With r2SCAN+D3(BJ)-ATM+SOC, we obtain for BaCaIr$_2$N$_2$ (barium calcium iridium nitride) in P-4m2 a density of states N(E) averaged over approximately E$_F$ ± 0.4 eV of 0.318 states/eV per atom.
Calculations on Sc8Pt6SnGe in Fmm2 with PBEsol yield a volume per atom of 19 A^3/atom.